Computed values

According to r2SCAN+rVV10, dicarbonyl(cyclopentadienyl)cobalt adsorbed on bare Mo(110) (1.12 nm² cell) (remark: a structure isn't fully relaxed; the adsorbed molecule has a nearly broken bond) has a change in the cell's dipole moment on adsorption (positive if its positive end points outward) of 0.37 e Å, a change in work function on adsorption of -0.66 eV, a zero-point correction to the adsorption energy of -0.23 eV and a harmonic entropy of adsorption (250 °C, 1 bar) of -229 J/(mol K).